Calculated properties

[transition-state theory on optB88-vdW//r²SCAN+rVV10] amorphous Si3N4 with 4.3 NH2 and 4.3 NH per nm², pyrrole adsorbed, 1.16 nm² cell (remark: not checked against measurements; one patch of a glass that a learned potential made; the slab has a lower form): Arrhenius activation energy E_a,des for desorption of the intact molecule, T = 250 °C = 0.71 eV, log10(k_des/s⁻¹) for molecular desorption at 150 °C = 7.7, log10(k_des/s⁻¹) for molecular desorption at 250 °C = 9.3, log10(k_des/s⁻¹) for molecular desorption at 350 °C = 10.4, log10(k_des/s⁻¹) for molecular desorption at 450 °C = 11.2
[transition-state theory on optB88-vdW//r²SCAN+rVV10] amorphous SiO₂ with 4.1 OH/nm², (cyclopentadienyl)tris(dimethylamido)zirconium adsorbed, 1.45 nm² periodic slab model (remark: not checked against measurements; one patch of a glass that a learned potential made; the slab has a lower form): Arrhenius activation energy E_a,des for desorption of the intact molecule, T = 250 °C = 1.44 eV, log10(k_des/s⁻¹) for molecular desorption at 150 °C = 4.3, log10(k_des/s⁻¹) for molecular desorption at 250 °C = 7.6, log10(k_des/s⁻¹) for molecular desorption at 350 °C = 9.8, log10(k_des/s⁻¹) for molecular desorption at 450 °C = 11.4
[transition-state theory on optB88-vdW//r²SCAN+rVV10] clean (0001) surface of ruthenium, bis(ethylcyclopentadienyl)ruthenium adsorbed on a full inhibitor layer of trimethylamine (bound by NMe3 → C3H8N* + ½ H2; 3.2 per nm²), 1.57 nm² periodic slab model (remark: not checked against measurements; with estimated vibrations): Arrhenius activation energy E_a,des for desorption of the intact molecule, T = 250 °C = 0.83 eV, log10(k_des/s⁻¹) for molecular desorption at 150 °C = 8.3, log10(k_des/s⁻¹) for molecular desorption at 250 °C = 10.2, log10(k_des/s⁻¹) for molecular desorption at 350 °C = 11.5